Simulation summary

| formula | symmetry | case | functional | remark | result |
|---|---|---|---|---|---|
| gas-phase reaction Cu3Cl3 → 3 CuCl | - | - | PBE0-D3(BJ) | not checked against measurements | dissociation enthalpy at 298 K 536.5 kJ/mol; reaction entropy at 298 K and 1 bar 306 J/(mol K) |
| gas-phase reaction ZrCl₄ + N₂H₄ → Zr(NH₂NH)Cl₃ + HCl | - | - | PW6B95-D3(BJ)//ωB97X-D3(BJ) | the same calculation in ωB97M-V missed its lab check on transition metals' reaction enthalpies | reaction enthalpy at 298 K 18.4 kJ/mol |
| HfO₂(-111) (monoclinic, hydroxylated, terminal OH 2.3/nm², bridging OH 2.3/nm²) | - | band of the bend of OH bonded to two Hf (the 2nd highest in wavenumber of 5 such; 2 modes per cell) at the reacting site after the step O-H* + HfI4 → O-HfI3* + HI, in-plane cell area of 1.3 nm² | DFT (PBEsol) | such values missed their lab check in r2SCAN+rVV10; the product may have lower forms | harmonic wavenumber (intensity-weighted mean) 1021 cm-1 |
| diamond cubic Si | Fd-3m, no. 227 | complex of Ge at a substitutional site and Zn at a substitutional site, charge +1, spin 3/2, about C3v symmetry, nucleus: Si with 3 Si at 2.35 to 2.36 Å and 1 Ge at 2.39 Å, 3.95 Å from the atom with the most spin, mean of 3 alike | DD-PBE0 on HSE06 geometries | the ground state is unsure; probably depends on the cell's size; sensitive to the k-mesh; the isotropic part lacks core polarization | isotropic ²⁹Si hyperfine coupling a 0.25 MHz; axial ²⁹Si hyperfine coupling b (A∥ = a + 2b) -1.48 MHz |
| TiC | Fm-3m, no. 225 | neutral C-site vacancy | PBEsol on r2SCAN geometries | not checked against measurements | formation energy (against diamond) 0.67 eV |
| low-density non-crystalline InGaZnO₄ (mass density 5.24 g/cm³) | - | In atom (bonded to 6 O; to 5 O without the defect; 2.73 Å from the defect) at interstitial H (charge -1; as a hydroxyl; nearest metals Zn at 2.6 Å, In at 2.7 Å, In at 2.7 Å, Ga at 3.0 Å and Ga at 3.3 Å) | DFT (r2SCAN) | such values missed their lab check, which had only other elements; a learned potential made the glass; metals trap two of the electrons, and in HSE06 such forms are almost never as stable as charge +1; includes a lasting rearrangement of the glass | quadrupole coupling C_Q of ¹¹⁵In 104 MHz; field-gradient asymmetry η 0.06 |
| K atom inserted into amorphous ZrO₂ | - | E_F − E_VBM = E_g/2 | HSE06 on r2SCAN geometries | not checked against measurements; a learned potential made the glass | most stable charge state 1 e |
| bare r-TiO₂(110) (rutile phase) | - | Cl atom (in Cl3Hf; bonded to Hf, and to Ti of the surface; one of 2 alike) of the adsorbed product of the step HfCl4 → HfCl3* + Cl*, θ = 0.87 nm⁻² | r2SCAN ΔSCF on r2SCAN+rVV10 geometries | not checked against measurements; the product may have lower forms | core-level Cl 2p3/2 binding-energy shift (relative to Cl bonded to Hf in gaseous HfCl4) -1.78 eV; initial-state part of the Cl 2p3/2 shift (relative to Cl bonded to Hf in gaseous HfCl4) -0.28 eV; final-state (screening) part of the Cl 2p3/2 shift (relative to Cl bonded to Hf in gaseous HfCl4) -1.50 eV |
| H interstitial in 5:1:6 (In:Ga:Zn) amorphous In-Ga-Zn oxide | - | electron chemical potential at the CBM, ½H₂ as the reservoir | DFT (r2SCAN) | a learned potential made the glass; not checked against measurements | standard deviation over sites of the formation energy (charge +1) 0.17 eV; standard deviation over sites of the formation energy (charge -1, counting only the hydride at -1) 0.29 eV |
| zinc-blende GeSi | F-43m | interstitial Ta | G0W0@r2SCAN + r2SCAN relaxation energies | a lower state may be missing; spin-orbit coupling matters here, and is left out; less sure for a partly filled d or f shell; not converged with the cell's size; not checked against measurements | transition level above valence band (+1/0) 0.58 eV |
| gas-phase dissociation AlMe2(SiH3) → AlMe(SiH3) + CH3 | - | - | PBE0-D3(BJ)//ωB97X-D3(BJ) | not checked against measurements | bond dissociation energy at 0 K 3.30 eV |
| zinc blende AlP | F-43m, no. 216 | Si interstitial, defects of charge +2 at 1 × 10²⁰ cm⁻³, no scattering by free electrons or holes | HSE06 (partly with r2SCAN force constants) + T-matrix and Boltzmann transport | the same calculation in r2SCAN missed its lab check on dopants that give free carriers; the defect's scattering is probably a little low; rough, as an atom is too loosely held to be harmonic | mean phonon-defect scattering rate (1 THz) 7.1 ns⁻¹; mean phonon-defect scattering rate (1.5 THz) 300 ns⁻¹; mean phonon-defect scattering rate (2 THz) 28 ns⁻¹; mean phonon-defect scattering rate (3 THz) 41 ns⁻¹; mean phonon-defect scattering rate (4 THz) 100 ns⁻¹; mean phonon-defect scattering rate (6 THz) 140 ns⁻¹ |
| amorphous Si₃N₄, surface groups: 4.3 NH₂/nm² + 4.3 NH/nm² | - | tetrakis(dimethylamido)hafnium adsorbed on a full inhibitor layer of butylamine (bound by BuNH2 → C4H11N*; 1.7 per nm²), less one molecule per cell,, A = 1.16 nm² per cell | transition-state theory on r2SCAN+rVV10 | not checked against measurements; one patch of a glass that a learned potential made; the slab has a lower form; with estimated vibrations | Arrhenius activation energy of molecular desorption (250 °C) 1.48 eV; log10 of the prefactor of molecular desorption in s⁻¹ (250 °C) 23.7; log10 of the rate constant of molecular desorption in s⁻¹ (150 °C) 6.1; log10 of the rate constant of molecular desorption in s⁻¹ (250 °C) 9.5; log10 of the rate constant of molecular desorption in s⁻¹ (350 °C) 11.7 |
| SiH₃Cl adsorbed on the clean NiSi(010) surface, indexed in the Pnma setting with b shortest | - | not dissociated, surface concentration 0.89E14 cm-2 | RPBE | not checked against measurements; partly dissociated, with a bond stretched by over 18%; the thin slab distorts; the surface is metastable, as it has a lower form; at best metastable, as a reacted form is lower in r2SCAN+rVV10 | adsorption energy (negative if bound) -0.13 eV |
| dissociation of adsorbed CH₃CH₂CHC into adsorbed CH₃CHCHC and H on Ru(0001) | - | - | rev-vdW-DF2 | this method missed its lab check | activation barrier from the adsorbed reactant 0.70 eV |
| hydroxylated m-ZrO₂(-111) [4.5 bridging OH nm⁻², 0.8 OH nm⁻² → Br] | - | surface area of 1.33 nm² per cell | HSE06//r2SCAN+rVV10 | - | shift of the vacuum level from the unmodified surface (against the potential deep in the slab) 0.40 eV |
| Si–O bond cleavage in Si(OH)₃-OSi(OH)₃ (a cluster model of SiO₂) by HF in aqueous solution | - | explicit solvation by 3 further H2O, 1 mol dm⁻³ etchant, by an associative mechanism | LC-ωPBE-D3(BJ)/SMD//B3LYP-D4 | this method missed its lab check | Gibbs energy of the product complex relative to the separated reactants (25 °C) 3.9 kJ/mol |
| C | Fd-3m, no. 227 | Hg at a substitutional site, lowest formation energy configuration for each q | hybrid DFT (HSE06) | the spin is unsure | transition level above the valence band top at a hydrostatic volume change of -1.5% (+1/0) 1.723 eV; transition level above the valence band top at a hydrostatic volume change of +1.5% (+1/0) 1.690 eV; transition level above the valence band top at -2% biaxial strain in the (001) plane in the most favourable orientation (+1/0) 1.426 eV; transition level above the valence band top at +2% biaxial strain in the (001) plane in the most favourable orientation (+1/0) 1.302 eV; transition level above the valence band top at -1% strain under uniaxial stress along [110] in the most favourable orientation (+1/0) 1.613 eV; transition level above the valence band top at +1% strain under uniaxial stress along [110] in the most favourable orientation (+1/0) 1.526 eV |
| alpha-quartz SiO2 | P3221 | As on Si's site next to B on Si's site, charge -1, spin 1/2, about C1 symmetry, nucleus: O with 1 B at 1.49 Å and 1 As at 1.77 Å, 1.77 Å from the atom with the most spin | hybrid DFT (HSE06) | this charge is never the stable one | isotropic ¹⁷O hyperfine coupling a -66.3 MHz; axial ¹⁷O hyperfine coupling b (A∥ = a + 2b) -51.4 MHz; quadrupole coupling eQVzz/h of ¹⁷O -7.60 MHz; field-gradient asymmetry η 0.64; net spin on the atom (in its Voronoi cell) 0.278 electrons; net s spin on the atom (in its PAW sphere) 0.010 electrons |
| reaction Al(CH3CH(CH2)CH3)(Me-amd)* → Al(Me-amd)* + CH3CH(CH2)CH3* on Al-terminated RuAl(100) | - | Me-amd: N,N'-dimethylacetamidinate | rev-vdW-DF2 | this method missed its lab check; the barrier may be far too high, as the path may not begin at the reactant's lowest pose | activation barrier from the adsorbed reactant 1.17 eV |
| the aqueous cleavage of the Si-N bond of Si(NH2)2-NH in the ring Si(NH2)2NH(SiH2NH)3 (a cluster model of silicon nitride) by HF | - | 3 further explicit waters, etchant at 1 mol/L, associative path | PBE0-D3(BJ)/SMD//B3LYP-D4 | this method missed its lab check; probably overstates the barrier, as another protonated group would leave first; ωB97M-V's Si-N barriers are far below those from measured etch rates | Gibbs energy barrier at 25 °C (largest rise from the reactants or any minimum reached first) 55.4 kJ/mol; log10 of the Eyring rate per bond in s⁻¹ (25 °C, 1 mol/L of etchant) 3.1 |
| Heusler YAg₂In | - | cell and coordinates from the r²SCAN meta-GGA | r2SCAN+SOC + Boltzmann transport with a constant mean free path | the same calculation in r2SCAN missed its lab check; the mean Hall coefficient's sign depends on the scattering that is assumed | ordinary weak-field Hall coefficient at 295 K (negative if electron-like) 0.407 ×10⁻¹⁰ m³/C |
| O vacancy near the Si(001)/SiO₂ boundary (model no. 2) | - | a-SiO₂ side, 2.5 Å from interface 1, site with 2 Si nearest neighbors | TASK | one site in one model; shallow levels aren't counted | stable charge across the gap of Si 0.00 e |
| bare Ir(111) slab | - | N atom (in C2H6N; bonded to 2 C, and to 2 Ir of the surface) of the adsorbed product of the step SiMe3* → SiMe2* + Me* (earlier: SiMe3(NMe2) dissociates at its bond to NMe2), θ = 0.98 nm⁻² | PBEsol ΔSCF on r2SCAN+rVV10 geometries | its lab check passed, but had no case like this; the product may have lower forms | core-level N 1s binding energy (from the Fermi level, calibrated to one measured line) 398.93 eV |